Calculated properties

Task: estimate the r2SCAN+rVV10 result for oxygen-doped wurtzite AlN (6.25% of the anion sites) with 2.08% compensating cation vacancies ((0001) film at +3% biaxial strain, Al47N45O3 cell, uniform polarization reversal through the layered hexagonal structure) (remark: this method missed its lab check; real films switch at far lower fields).
Answer: intrinsic Ec from the steepest slope of the path (forward) 23.6 MV/cm and theoretical intrinsic coercivity from the steepest slope of the polarization-reversal path, backward 23.6 MV/cm